Task: estimate the DFT-r2SCAN result for Sc₄SiSb in No. 15.
Answer: average Bader charge of Sc 1.10 e, average Bader charge of Si -2.21 e and average Bader charge of Sb -2.18 e

Q: What does DFT-r2SCAN give for SrCa₅Mg₃ in No. 193?
A: The unscreened Drude plasma energy is 3.12 eV, the lowest bare plasma energy over all polarisations is 2.93 eV, the lowest-energy plasmon is 9.12 eV, the −ε′/ε″ (633 nm) is 2.0, the α_s (opaque sample) is 25 % and the VLT (10 nm film) is 58 %.

Task: estimate the r2SCAN+rVV10 result for Mn₂Ga₂Se₅ in No. 164.
Answer: B_0 42 GPa

Task: estimate the DFT-r2SCAN result for ErZnTl in No. 194.
Answer: PDOS(E_F) of erbium 5d orbitals per eV per atom of Er 1.01, PDOS(E_F) of zinc 3d orbitals per eV per atom of Zn 0.015, PDOS(E_F) of thallium 6s orbitals per eV per atom of Tl 0.008 and PDOS(E_F) of thallium 6p orbitals per eV per atom of Tl 0.28

Task: estimate the DFT-r2SCAN result for MoCrMnGa in No. 216.
Answer: λ_dip (reflectance) 490 nm and reflectance at the local minimum of the reflection spectrum 49 %

Task: estimate the r2SCAN+rVV10 result for Nb₂PdS₆ in No. 12.
Answer: shear elastic modulus 26.7 GPa, elastic modulus (E) 67.2 GPa, Poisson's ratio σ 0.26, theoretical density 4.60 g/cm3, hydrostatic bulk modulus 34.5 GPa and A_U 4.1

Task: estimate the DFT-r2SCAN result for Ca₂Pt₄AgGe₃ in No. 115.
Answer: unscreened Drude plasma energy 4.54 eV, lowest bare plasma energy over all polarisations 3.74 eV, lowest-energy plasmon 13.92 eV, −ε′/ε″ (633 nm) 0.51, α_s (opaque sample) 39 % and VLT (10 nm film) 38 %

Q: What does DFT-r2SCAN give for Cs2SeCl4 in I4/mmm?
A: The electronic band gap at the r2SCAN level without SOC is 2.56 eV.

Q: What does DFT-r2SCAN give for Hf₂FeCo in No. 123?
A: The μ_0M_s is 0.22 T and the spin polarization P at the Fermi energy is 55 %.

Q: What does DFT-r2SCAN give for RhSbSe in No. 29?
A: The average Bader volume of Rh is 17.7 Å³, the average Bader volume of Sb is 21.0 Å³ and the average Bader volume of Se is 21.5 Å³.

Task: estimate the DFT-r2SCAN result for Ca₂NiZn in No. 11.
Answer: reflectivity (450 nm) 56 %, reflectivity (550 nm) 61 %, reflectivity (633 nm) 59 % and reflectivity (650 nm) 58 %

Task: estimate the DFT-r2SCAN result for LaRh₂AsP in No. 129.
Answer: reflectivity (450 nm) 42 %, reflectivity (550 nm) 42 %, reflectivity (633 nm) 52 % and reflectivity (650 nm) 52 %